Simulation summary

When a freestanding 0.5 nm (100) film of NbP in No. 109 (3-layer slab) is calculated with r2SCAN (remark: magnetic here, unlike the bulk, perhaps spuriously), the relaxed interlayer distance between layers 1 and 2 from the top is 1.610 Å and the relaxed interlayer distance between layers 2 and 3 from the top is 1.610 Å.
We ran scalar-relativistic Hartree-Fock on an isolated pair of neutral Ar and Cr atoms (lowest electronic state found, relative to the separate atoms) (remark: not checked against measurements) and found that its interaction energy at a separation of 1.1 Å is 56.80 eV, its interaction energy at a separation of 1.2 Å is 40.06 eV, its interaction energy at a separation of 1.3 Å is 28.62 eV, its interaction energy at a separation of 1.4 Å is 20.34 eV, its interaction energy at a separation of 1.5 Å is 14.27 eV and its interaction energy at a separation of 1.6 Å is 9.911 eV.
When a Hf atom (bonded to 6 O at 1.95 to 2.23 Å and 1 H at 2.43 Å; bonded to the added H; 1.1 Å into the monoclinic HfO2 from the interface) at interstitial H (charge -1; 0.8 Å into the amorphous SiO2 from the interface) in a stack of m-HfO2(001)/a-SiO2 heterostructure is calculated with r2SCAN ΔSCF on HSE06 geometries (remark: atoms' shifts narrowly missed their lab check; one small model of the interface; the frozen core made Hf's shifts 21% too large in test molecules), the Hf 4f CLS vs. the average BE in the defect-free m-HfO2 interior is -0.68 eV.
We ran r2SCAN on an O atom (bonded to 2 In, 1 Ga and 1 Zn at 1.82 to 2.53 Å) in low-density amorphous InGaZnO4 (5.24 g/cm³) (defect-free quenched configuration #8) (remark: such values missed their lab check; a learned potential made the glass) and found that its ¹⁷O C_Q is -2.02 MHz and its quadrupolar asymmetry parameter η_Q is 0.88.
When wurtzite BeO with Mg on 50% of the cation sites (stress-free, one quasi-random Be24Mg24O48 cell) is calculated with r2SCAN (remark: not checked against measurements), the stiffened longitudinal acoustic velocity along c is 9.07 km s⁻¹.
When the Al vacancy in AlN (-3 charge state, 1 × 10²⁰ defects per cm³, excluding scattering by free carriers, isotropic average) is calculated with r2SCAN + T-matrix and Boltzmann transport (remark: this method missed its lab check on dopants that give free carriers; the defect's scattering is probably a little low; a lower structure may have been missed; this charge state may not be the stable one), the phononic thermal conductivity k_ph at 200 K is 202 W/mK, the phononic thermal conductivity k_ph at 400 K is 110 W/mK and the phononic thermal conductivity k_ph at 600 K is 78.9 W/mK.
We ran r2SCAN ΔSCF on r2SCAN+rVV10 geometries on an O atom (bonded to H and O) of intact adsorbed H2O2 on bare NiAl(110) (coverage 1.08 per nm²) (remark: its lab check passed, but had no case like this; at best metastable, as a reacted form is lower) and found that its E_B(O 1s) (E_F = 0, calibrated to one experimental line) is 531.65 eV.
When a Zn atom (with a share of the trapped electrons; neighbours O at 1.92, 1.97 and 2.08 Å; nearest metal Zn at 2.41 Å; 2.92 Å from the defect) at an O vacancy holding one H (charge -1; as H on metal; the missing O was bonded to 2 In and 2 Zn; nearest metals In at 2.2 Å, In at 2.2 Å, Zn at 2.5 Å, Zn at 2.9 Å and Zn at 3.0 Å) in amorphous In-Ga-Zn oxide (In:Ga:Zn = 2:1:2) is calculated with LAK on r2SCAN geometries (remark: such values missed their lab check; a learned potential made the glass; it may ionize in a larger cell; metals trap two of the electrons, and in HSE06 such forms are almost never as stable as charge +1; includes a lasting rearrangement of the glass), the ⁶⁷Zn NMR quadrupolar coupling parameter C_Q is -23.6 MHz and the quadrupolar asymmetry parameter η_Q is 0.40.
We ran r2SCAN+rVV10 on antipolar Pbca Hf0.5Zr0.5O2 co-doped with 3.12% Y and 3.12% Gd on the cation sublattice and charge-compensated by 1.56% vacancies on the O sublattice (zero external stress, random alloy modelled by one Hf15Zr15YGdO63 SQS) (remark: not checked against measurements) and found that its shortest edge length of the pseudo-cubic unit cell is 5.029 Å, its b_pc (a_pc ≤ b_pc ≤ c_pc) is 5.095 Å and its longest pseudocubic axis is 5.255 Å.
We ran rev-vdW-DF2//r2SCAN+rVV10 on the reaction Hf(CH3)2* + F* + Al(CH3)3(g) → Hf(CH3)3* + AlF(CH3)2(g) at a top Hf atom (originally bonded to 5 F and 1 O) on amorphous HfO2 with 6.7 F/nm² (1.19 nm² surface cell) (remark: not checked against measurements; a state may be metastable; one patch of a glass that a learned potential made; the surface is metastable, as it has a lower form) and found that its reaction energy of the ligand uptake step is 0.55 eV.
When NMe3 adsorbed on TiN(111), with a full layer of NH in the places of the next N (intact molecule, surface coverage 1.08 nm^-2) is calculated with r2SCAN+rVV10 (remark: an idealized termination), the deformation energy of the surface is 0.01 eV, the adsorbate distortion energy is 0.00 eV, the adsorbate-surface interaction energy relative to the deformed fragments is -0.45 eV and the E_c^nl contribution to E_ads is -0.28 eV.
When the reaction [C5H14NSi]* + HfCp(NMe2)3 → NMe2* + [C5H14NSi]Hf(C5H5)(NMe2)2* (HfCp(NMe2)3 = (cyclopentadienyl)tris(dimethylamido)hafnium) at a full inhibitor layer of (dimethylamino)trimethylsilane (bound by SiMe3(NMe2) → SiC5H14N* + ½ H2; 1.9 per nm²) on bare Ru(0001) (1.57 nm² cell, gas at 10 Pa) is calculated with transition-state theory on rev-vdW-DF2//r2SCAN+rVV10 (remark: not checked against measurements; from a constrained structure, not a true saddle; the final products' energy is unknown; with estimated vibrations), the common logarithm of the net per-site reaction rate in s⁻¹ at 150 °C, competition from other reactions ignored is -38.0, the common logarithm of the net per-site reaction rate in s⁻¹ at 250 °C, competition from other reactions ignored is -32.0 and the common logarithm of the net per-site reaction rate in s⁻¹ at 350 °C, competition from other reactions ignored is -28.0.
When a silicon-site vacancy in beta-N4Si3 (total spin moment of 2 μB in the 0 charge state and 1 μB in the -1 charge state) is calculated with HISS (remark: such barriers missed their lab check, and real ones can be far lower), the classical hole capture barrier at charge -1 from the configuration coordinate diagram is 0.20 eV and the E_b (Marcus), hole capture, q = -1 is 0.16 eV.
We ran HSE06-D3(BJ)//r2SCAN+rVV10 on the reaction H* + H* → H2(g) (recombinative desorption) at two bonded surface atoms (Ga-H and P-H) on otherwise clean In0.5Ga0.5P(110) (1.36 nm² cell) (remark: r2SCAN+rVV10 missed its lab check on barriers; a higher saddle may lie on the way; one random arrangement of the alloy) and found that its forward reaction barrier, E_a,fwd is 1.69 eV and its barrier for the back reaction of the adsorbed products is 1.36 eV.
When surface decomposition of AlH3I* to AlH3* + I* on the Al termination of θ-CuAl2(001) is calculated with RPBE//rev-vdW-DF2, the intrinsic activation energy of the surface step, from the adsorbed reactant is 0.22 eV.
When gaseous Ga(MeCN)Cl3 (from the crystal with space group P21/c) is calculated with rev-vdW-DF2, the net dipole moment is 9.61 D, the lowest normal-mode frequency (harmonic) is 30 1/cm, the mean r(Ga–Cl) is 2.154 Å and the mean r(Ga–N) is 2.075 Å.